Calculated properties

MgAg2Al2 in C2/m, +1.2% biaxial strain in the (001) plane
functional: HSE
V/N: 17.9 Å³/atom

ScNi5 in F-43m
functional: PET-OMat-S (machine-learned potential)
longitudinal acoustic velocity (polycrystalline average): 5.874 km/s
polycrystalline transverse sound velocity: 3.148 km/s
θ_D from elastic constants: 452.5 K